Calculated properties

Q: What does r2SCAN give for interstitial O in amorphous In-Ga-Zn oxide (In:Ga:Zn = 3:2:1) (at a site where it rests at charge 0 as a peroxide ion, with O bonded to In at 2.14 Å, In at 2.14 Å, and O bonded to Zn at 1.96 Å, In at 2.24 Å, Zn at 2.30 Å) (remark: a learned potential made the glass; not checked against measurements, and a related check on crystals missed; one site in one model)?
A: The transition level above valence band (0/-2) is 0.40 eV.

Q: What does CCSD(T)//ωB97X-D3(BJ) give for the dissociative attachment process e + WO₂F₂ → O⁻ + WOF₂ in the gas phase (remark: not checked against measurements)?
A: The thermochemical threshold energy at 0 K is 5.64 eV.

Q: What does PBEsol give for tetragonal (P42/nmc) HfO2 with Ba on 3.12% of the cation sites and compensating vacancies on 1.56% of the O sites (clamped to the polar phase's (111) plane at +3% biaxial strain, in its own lowest orientation, one quasi-random Hf31BaO63 cell) (remark: not checked against measurements; the tetragonal cell is distorted, and is tetragonal only on average)?
A: The shortest edge of the pseudocubic cell is 5.119 Å, the middle edge of the pseudocubic cell is 5.145 Å and the longest edge of the pseudocubic cell is 5.227 Å.

Q: What does r²SCAN+rVV10 give for individual Bi atom on a free-standing 1H-MoS₂ membrane with a hole of one Mo atom and the six S atoms bonded to it (remark: this method missed its lab check; the empty opening is metastable)?
A: The binding energy (at its deepest site, against the free atom, positive if bound) is 6.32 eV, the energy relative to bulk Bi (at its deepest site) is -3.78 eV and the energy relative to an adatom on the pristine sheet (at its deepest site) is -6.00 eV.

Task: estimate the r²SCAN molecular dynamics result for a recoiling Si atom in Si3N4 (β-Si3N4 structure, bonded to 4 N, 182-atom cell at 0 K, kicked about 3° off [-1010], 55° from pointing at a bonded neighbour, on a line that passes 0.9 Å from the N atom 3.2 Å ahead, one trajectory after a recoil of 74 eV).
Answer: time of the highest potential energy 65.8 fs, distance of the struck atom from its site (at the highest potential energy) 5.11 Å, closest N-N approach in the cell 2.15 Å, closest N-Si approach in the cell 1.24 Å and closest Si-Si approach in the cell 1.63 Å

Task: estimate the PBE0-D3(BJ)/SMD//B3LYP-D4 with 12 explicit outer waters result for the displacement of 2 H₂O from [Pb(H₂O)₆]²⁺(aq) by C₂H₂N₃⁻(aq) to form [Pb(C₂H₂N₃)(H₂O)₄]⁺(aq) (ligand, in any protonation state: 1,2,4-triazole) (remark: the same calculation in ωB97M-V/SMD missed its lab check; the method's mean absolute error on like measurements is 2.2 log units).
Answer: log10 of the binding constant at 25 °C 3.9

Q: What does ωB97M-V//ωB97X-D3(BJ) give for the gas-phase dissociation HfEt(NMe2)⁻ → HfEt⁻ + NMe2 (remark: not checked against measurements; more diffuse functions might bind the anion more)?
A: The dissociation energy at 0 K is 4.08 eV.

Q: What does LAK on r²SCAN geometries give for a Ga atom (bonded to 4 O; 3.28 Å from the defect) at an O vacancy (charge 0; the missing O was bonded to 3 Ga; nearest metals Ga at 1.6 Å, Ga at 1.6 Å, Ga at 2.3 Å, Ga at 3.3 Å and Ga at 3.7 Å) in amorphous gallium-zinc oxide (5:1 Ga:Zn) (remark: such values missed their lab check; a learned potential made the glass)?
A: The quadrupole coupling C_Q of ⁷¹Ga is 22.4 MHz.

Task: estimate the rev-vdW-DF2 result for an ordered monolayer of the alkyne C6H10 (R-C≡CH → RCC* + ½ H2, R = butyl) on bare Mo(110) (3.58 molecules per nm², 1 per cell).
Answer: number of gauche bonds in the tails 0 per cell, mean number of bonds to the surface 6 per molecule and mean bond length from the molecule's C to the surface's Mo 2.21 Å

Task: estimate the PBEsol on rescaled r²SCAN geometries result for a free-standing 1.08 nm thick (010) film of PtSi [Pnma] (6 atomic layers, 300 K, current along [001]) (remark: not checked against measurements).
Answer: ballistic conductance per width 4.92 G₀/nm, ballistic conductance per cross-sectional area 0.353 ×10¹⁵ S/m², ratio to the bulk's ballistic conductance per area 0.888 and ratio to the bulk's conductivity (at the same constant relaxation time) 0.519

Task: estimate the r²SCAN ΔSCF on r²SCAN+rVV10 geometries result for a Si atom (in C3H9Si; bonded to 3 C, and to O of the surface) of the adsorbed product of the step O-H* + SiMe3(NMe2) → O-SiMe3* + HNMe2 on OH/H-terminated Si(100)-(2×1) (one of each per dimer, all OH on the same side of the dimer row) (coverage 0.85 per nm²) (remark: its lab check passed, but had no case like this; the product may have lower forms).
Answer: core-level Si 2p3/2 binding energy (from the vacuum level of the adsorbate-free surface, calibrated to one measured line) 105.36 eV, core-level Si 2p3/2 binding-energy shift (relative to the substrate's own line) 1.79 eV, initial-state part of the Si 2p3/2 shift (relative to the substrate's own line) -0.11 eV and final-state (screening) part of the Si 2p3/2 shift (relative to the substrate's own line) 1.90 eV

Task: estimate the scalar-relativistic Hartree-Fock result for a free pair of neutral sodium and xenon atoms (lowest electronic state found, relative to the separate atoms) (remark: not checked against measurements).
Answer: interaction energy (3.25 Å apart) 0.239 eV, interaction energy (3.5 Å apart) 0.166 eV and interaction energy (3.75 Å apart) 0.117 eV

Task: estimate the PBEsol on r²SCAN+rVV10 geometries result for bulk monoclinic (P21/c) ZrO2 (clamped to the polar phase's lattice in its (001) plane, twofold axis a along the polar phase's long axis) (remark: not checked against measurements).
Answer: energy relative to the polar phase at that lattice -46 meV per formula unit

Q: What does LAK on r²SCAN geometries give for a Zn atom (neighbours O at 1.94, 1.94, 1.99 and 2.05 Å; H at 2.13 Å; nearest metal Zn at 2.81 Å; 2.13 Å from the defect) at interstitial H (charge 0; as H on metal; nearest metals Zn at 1.8 Å, Zn at 2.1 Å, In at 2.6 Å, Zn at 2.8 Å and In at 3.1 Å) in amorphous InGaZnO4 (cooled at 3 K/ps) (remark: a learned potential made the glass; the structure isn't a minimum in HSE06; the isotropic part lacks core polarization; this form is never the stable one in HSE06)?
A: The isotropic ⁶⁷Zn hyperfine coupling is -24.9 MHz, the principal ⁶⁷Zn hyperfine value (smallest in size) is -20.8 MHz, the principal ⁶⁷Zn hyperfine value (middle in size) is -25.7 MHz and the principal ⁶⁷Zn hyperfine value (largest in size) is -28.2 MHz.

Task: estimate the r²SCAN+rVV10 result for a free-standing (011) film of 8 cation layers cut from polar orthorhombic (Pca21) HfO2 (polar axis c, with 3 × (O added as a peroxide) on each face per 37 Å² cell) (remark: not checked against measurements).
Answer: spacing between cation layers 1 and 2 (counted from the polarization's positive face) 1.629 Å, spacing between cation layers 2 and 3 (counted from the polarization's positive face) 1.872 Å, spacing between cation layers 3 and 4 (counted from the polarization's positive face) 1.763 Å, spacing between cation layers 4 and 5 (counted from the polarization's positive face) 1.814 Å, spacing between cation layers 5 and 6 (counted from the polarization's positive face) 1.760 Å and spacing between cation layers 6 and 7 (counted from the polarization's positive face) 1.931 Å

Task: estimate the r²SCAN+rVV10 result for the reaction O-Mo(NtBu)2(NMe2)* + H → O-Mo(NtBu)2* + HNMe2 (ligand's removal by a hydrogen atom; following O-H* + Mo(NtBu)2(NMe2)2 → O-Mo(NtBu)2(NMe2)* + HNMe2; the grafted Mo is bonded to one O of the surface) on SiO₂(101) surface (α-cristobalite) bearing 4.9 OH/nm² as single silanols (1.63 nm² cell) (remark: not checked against measurements; the surface has already gained unpaired spins).
Answer: adsorption energy before reaction (negative if bound) -1.00 eV

Q: What does ωB97M-V/SMD//B3LYP-D4 give for the aqueous cleavage of the B-O bond of [B(OH)2F-OSiH3]⁻ (a cluster model of borosilicate glass) by acid hydrolysis with H3O⁺ (3 further explicit waters, etchant at 1 mol/L, dissociative path) (remark: this method missed its lab check)?
A: The gas-phase electronic part of the Gibbs energy barrier at 25 °C is 36.0 kJ/mol, the continuum solvation part of the Gibbs energy barrier at 25 °C is -1.0 kJ/mol, the zero-point part of the Gibbs energy barrier at 25 °C is -3.6 kJ/mol, the thermal enthalpy part of the Gibbs energy barrier at 25 °C is 0.0 kJ/mol and the entropic (-TΔS) part of the Gibbs energy barrier at 25 °C is 1.1 kJ/mol.

Task: estimate the detailed balance with unit sticking on rev-vdW-DF2 result for WOI₂* on Si-terminated t-WSi₂(112) (remark: this method missed its lab check on binding energies; the surface itself rearranges; some starts fell apart, so it may be short-lived).
Answer: log10 of the desorption rate constant in s⁻¹ (200 °C) -30.0, log10 of the desorption rate constant in s⁻¹ (300 °C) -21.4 and log10 of the desorption rate constant in s⁻¹ (400 °C) -15.4

Task: estimate the transition-state theory on rev-vdW-DF2//r²SCAN+rVV10 result for the reaction Ru(tmm)(CO)3 → C7H5O3Ru* + H* (by C-H scission; Ru(tmm)(CO)3 = tricarbonyl(trimethylenemethane)ruthenium) at a full inhibitor layer of aniline (bound by aniline → aniline*; 1.8 per nm²) on clean Pt(111) surface (1.67 nm² cell, gas at 10 Pa) (remark: not checked against measurements; from a constrained structure, not a true saddle; no path to this product was searched; the inhibitors move aside, over an unknown barrier; the top may be a constrained point on the way into the layer; with estimated vibrations).
Answer: log10 of the net rate per site in s⁻¹, ignoring competing reactions (150 °C) -5.3, log10 of the net rate per site in s⁻¹, ignoring competing reactions (250 °C) -4.6 and log10 of the net rate per site in s⁻¹, ignoring competing reactions (350 °C) -4.1

Q: What does PBEsol give for H at the (202̄1)[12̄10] symmetric tilt boundary in hexagonal close-packed Ru (1.39 solute atoms per nm²) (remark: the same calculation in r2SCAN missed its lab check)?
A: The segregation energy from its most stable site in bulk Ru (negative if bound) (most stable site) is -0.27 eV.

Task: estimate the ωB97X-D3(BJ) result for the reactant-side complex (gas-phase ligand exchange, ReF₆ + Al(CH₃)₃ → Re(CH₃)F₅ + Al(CH₃)₂F) (doublet).
Answer: Re-F distance (bond that the reaction breaks) 1.88 Å, Re-F Mayer bond order (bond that the reaction breaks) 0.83, Al-C distance (bond that the reaction breaks) 1.96 Å, Al-C Mayer bond order (bond that the reaction breaks) 1.04, Re-C distance (bond that the reaction forms) 4.01 Å and Re-C Mayer bond order (bond that the reaction forms) 0.00

Q: What does scalar-relativistic r²SCAN give for a free pair of neutral fluorine and gold atoms (lowest electronic state found, spin-unrestricted)?
A: The net number of unpaired spins (1.2 Å apart) is 0.00, the net number of unpaired spins (1.3 Å apart) is 0.00, the net number of unpaired spins (1.4 Å apart) is 0.00, the net number of unpaired spins (1.5 Å apart) is 0.00, the net number of unpaired spins (1.6 Å apart) is 0.00 and the net number of unpaired spins (1.8 Å apart) is 0.00.

Task: estimate the r²SCAN+rVV10 result for the reaction Si (adatom) + In (top layer) → Si (top layer) + In (adatom) (an adatom's exchange into the top layer) on clean (110) face of InP (1.47 nm² cell) (remark: not checked against measurements).
Answer: activation barrier 0.49 eV and reverse barrier 1.74 eV

Task: estimate the B2GP-PLYP-D3(BJ)//ωB97X-D3(BJ) result for Al₂Cl₆(g) dissociating to AlCl₃(g) + AlCl₃(g) (remark: not checked against measurements).
Answer: bond dissociation energy at 0 K 1.39 eV